{"compound": "TiN(111) with a full monolayer of O at the next-layer N lattice sites and 1/3 ML H bonded to O", "system": "reaction O-H* + Hf(MeCp)2Me2 → O-Hf(MeCp)2Me* + CH4 (Hf(MeCp)2Me2 = dimethylbis(methylcyclopentadienyl)hafnium), A = 1.62 nm² per cell", "method": "optB88-vdW//r2SCAN+rVV10", "remark": "not checked against measurements", "overall energy change of reaction from isolated reactants to isolated products [eV]": -2.04}
{"compound": "bare Ru(0001) surface", "system": "bis(cyclopentadienyl)dimethylhafnium adsorbed on a full inhibitor layer of bis(dimethylamino)dimethylsilane (bound by SiMe2(NMe2)2 → SiC6H17N2* + ½ H2; 1.9 per nm²), A = 1.57 nm² per cell", "method": "optB88-vdW//r2SCAN+rVV10", "remark": "not checked against measurements", "molecular E_ads, negative for exothermic adsorption [eV]": -0.81}
{"compound": "bare Cu(100) surface", "system": "reaction Ru(EtCp)2 → C14H17Ru* + H* (by C-H scission; Ru(EtCp)2 = bis(ethylcyclopentadienyl)ruthenium) at a full inhibitor layer of aniline (bound by aniline → C6H6N* + ½ H2; 3.9 per nm²), less one molecule per cell,, A = 1.01 nm² per cell", "method": "r2SCAN+rVV10", "remark": "not checked against measurements; crowded by its periodic images; the inhibitors move aside, over an unknown barrier", "activation energy Ea referenced to the adsorbed state [eV]": 1.63}
{"compound": "α-cristobalite SiO2(101) with 4.9 NH2 per nm²", "system": "reaction N-H* + Hf(NEtMe)4 → N-Hf(NEtMe)3* + HNEtMe (Hf(NEtMe)4 = tetrakis(ethylmethylamido)hafnium), 1.63 nm² cell", "method": "rev-vdW-DF2//r2SCAN+rVV10", "remark": "not checked against measurements; the slab has a lower form; the surface is metastable, as it has a lower form", "ΔEr for forming the adsorbed products from the non-interacting reactants [eV]": -0.97, "overall energy change of reaction from isolated reactants to isolated products [eV]": -0.60, "energy required to desorb the gaseous product [eV]": 0.37}
{"compound": "amorphous HfO₂ surface with 6.7 F atoms per nm²", "system": "MoCl5 adsorbed on a full inhibitor layer of (dimethylamino)trimethylsilane (bound by SiMe3(NMe2) + F* → C2H6N* + SiC3H9F; 2.5 per nm²), A = 1.19 nm² per cell", "method": "optB88-vdW//r2SCAN+rVV10", "remark": "not checked against measurements; one patch of a glass that a learned potential made; the slab has a lower form", "molecular E_ads, negative for exothermic adsorption [eV]": -1.07}
{"compound": "bare W(110) surface", "system": "reaction C9H13O3Si* + H2O → SiPh(OMe)3 + OH* at a full inhibitor layer of trimethoxy(phenyl)silane (bound by SiPh(OMe)3 → SiC9H13O3* + ½ H2; 1.3 per nm²), A = 1.48 nm², P = 10 Pa", "method": "transition-state theory on optB88-vdW//r2SCAN+rVV10", "remark": "r2SCAN+rVV10 missed its lab check on layers' densities and losses; a higher saddle may lie on the way; crowded by its periodic images; includes a rearrangement of the surface; some of the layer's molecules broke further as it was packed; the loss may only thin the layer", "log10 of the net rate per site in s⁻¹ at 150 °C, ignoring competing reactions": -13.4, "log10 of the net rate per site in s⁻¹ at 250 °C, ignoring competing reactions": -6.6, "log10 of the net rate per site in s⁻¹ at 350 °C, ignoring competing reactions": -3.1, "log10 of the net rate per site in s⁻¹ at 450 °C, ignoring competing reactions": -1.3}